DFT results

Zr2Cu2Ga3 [P21/m], neutral Ga-on-Zr antisite (9-fold site), 28-atom cell, from the pure elements
functional: optB88-vdW
remark: doubtful: it includes the strain energy of another functional's geometry
defect formation energy: 2.79 eV

In2Al2N3P [Pm], Va_P^{0} center (next to 2 Al and 2 In), 32-atom supercell, referenced to the pure elements
functional: r2SCAN meta-GGA
defect formation energy: 1.02 eV

Hf3Co3Ga [Cmcm], Hf_Ga^{0} center, 42-atom supercell, referenced to the pure elements
functional: MACE-MPA-0 (machine-learned potential)
defect formation energy: 0.98 eV

WSSe [Pm], Va_S^{0} center (site 2 of 4), 24-atom supercell, referenced to the pure elements
functional: rSCAN
remark: doubtful: it includes the strain energy of another functional's geometry
defect formation energy: 3.36 eV

CuCd2GaTe4 [I-42m], Va_Cd^{0} center, 32-atom supercell, referenced to the pure elements
functional: HSE06 hybrid DFT
remark: doubtful: it includes the strain energy of another functional's geometry
defect formation energy: 2.77 eV

Fe6ZnInN2 [Fm-3m], neutral In vacancy, 40-atom cell, from the pure elements
functional: DFT (PBEsol)
defect formation energy: 1.77 eV

Pt2NiCu5 [Pbam], Va_Cu^{0} center (site 2 of 3), 32-atom supercell, referenced to the pure elements
functional: SOGGA
remark: doubtful: it includes the strain energy of another functional's geometry
defect formation energy: 1.73 eV

NbMoPt2Al4 [Pmm2], Va_Al^{0} center (site 4 of 4), 32-atom supercell, referenced to the pure elements
functional: HSE06 hybrid DFT
remark: doubtful: it includes the strain energy of another functional's geometry
defect formation energy: 1.90 eV

Ru3Co5 [Cmm2], Va_Co^{0} center (next to 8 Co and 4 Ru), supercell of 32 atoms, under ruthenium-rich conditions
functional: r2SCAN+rVV10
remark: doubtful: it includes the strain energy of another functional's geometry
defect formation energy: 2.28 eV

LaPd3In2 [P63/mmc], neutral La interstitial, 36-atom cell, from the pure elements
functional: rev-vdW-DF2
remark: doubtful: it includes the strain energy of another functional's geometry
defect formation energy: 1.88 eV

MgSc2Sn2 [P4/mbm], Sc_Sn^{0} center, 30-atom supercell, referenced to the pure elements
functional: WC
remark: doubtful: it includes the strain energy of another functional's geometry
defect formation energy: 2.29 eV

HgCdSTe [R3m], Va_Te^{0} center, 28-atom supercell, referenced to the pure elements
functional: AM05
remark: doubtful: it includes the strain energy of another functional's geometry
defect formation energy: 1.15 eV

BaNi2SnSb [P4/nmm], neutral Ba vacancy, 30-atom cell, from the pure elements
functional: DFT (PBEsol)
defect formation energy: 3.61 eV

AgS2 [P2/c], Li_i^{0} center, supercell of 24 atoms, under sulfur-rich conditions
functional: DFT (PBEsol)
defect formation energy: -1.58 eV

GeSi6C6Sn [Cm], neutral Si vacancy (site 5 of 6), 28-atom cell, from the pure elements
functional: r2SCAN+SOC
remark: doubtful: it includes the strain energy of another functional's geometry
defect formation energy: 0.79 eV

TiRuNiAl [F-43m], neutral Al-on-Ti antisite, 32-atom cell, from the pure elements
functional: BLYP
remark: doubtful: it includes the strain energy of another functional's geometry
defect formation energy: -0.16 eV

MgZn3SSe3 [Cm], Mg_Zn^{0} center (site 1 of 3), 32-atom supercell, referenced to the pure elements
functional: optB88-vdW
remark: doubtful: it includes the strain energy of another functional's geometry
defect formation energy: -1.24 eV

Ti12AgIn3 [P4/mmm], neutral Ti vacancy (site 1 of 5), 32-atom cell, from the pure elements
functional: DFT (PBEsol)
defect formation energy: 1.63 eV

Mg3Rh3In [R-3m], In_i^{0} center, 28-atom supercell, referenced to the pure elements
functional: PET-OMAD-S (machine-learned potential)
defect formation energy: -0.81 eV

Pd5S2 [P-1], Va_S^{0} center, supercell of 28 atoms, under sulfur-rich conditions
functional: r2SCAN meta-GGA
defect formation energy: 1.64 eV

Y4TeSe2 [R-3m], Va_Se^{0} center, 28-atom supercell, referenced to the pure elements
functional: DFT (PBEsol)
defect formation energy: 4.31 eV

ScMn4Al8 [I4/mmm], Al_Mn^{0} center, 26-atom supercell, referenced to the pure elements
functional: SevenNet-0 (machine-learned potential)
defect formation energy: 0.21 eV

MgRhCoSi [F-43m], Mg_Co^{0} center, 32-atom supercell, referenced to the pure elements
functional: DFT (PBEsol)
defect formation energy: 1.58 eV

Ca2MnPd9 [P4/mmm], neutral Pd vacancy (site 3 of 4), 24-atom cell, from the pure elements
functional: optB88-vdW
remark: doubtful: it includes the strain energy of another functional's geometry
defect formation energy: 1.18 eV

TaVMo6 [P4/mmm], neutral vanadium antisite on the Mo site (site 1 of 3), 32-atom supercell, referenced to the pure elements
functional: r2SCAN meta-GGA
defect formation energy: -0.15 eV

TiAl2Cl8 [C2/c], neutral Al-on-Ti antisite, 44-atom cell, from the pure elements
functional: rVV10
defect formation energy: 1.54 eV

In6AlP2As5 [Cm], In_P^{0} center (next to 4 In), 42-atom supercell, referenced to the pure elements
functional: HSE06 hybrid DFT
remark: doubtful: it includes the strain energy of another functional's geometry
defect formation energy: 2.82 eV

CaMg6Zn6 [P6/mmm], Va_Mg^{0} center (12-fold site), 39-atom supercell, referenced to the pure elements
functional: DFT (PBEsol)
defect formation energy: 0.60 eV

La2PtZn3Ga4 [P-4m2], Ga_i^{0} center, 30-atom supercell, referenced to the pure elements
functional: PET-MAD-S 1.6 (machine-learned potential)
defect formation energy: 1.44 eV

SnGe6Si [Cm], Va_Ge^{0} center (site 6 of 6), 32-atom supercell, referenced to the pure elements
functional: HSE06 hybrid DFT
remark: doubtful: it includes the strain energy of another functional's geometry
defect formation energy: 2.42 eV

Li7NbO6 [R3], Va_Li^{0} center (site 2 of 3), 28-atom supercell, referenced to the pure elements
functional: DFT (PBEsol)
defect formation energy: 3.83 eV

SrMg6Sn2 [P4/mmm], Va_Mg^{0} center (site 3 of 3), 36-atom supercell, referenced to the pure elements
functional: HSE06 hybrid DFT
remark: doubtful: it includes the strain energy of another functional's geometry
defect formation energy: 0.84 eV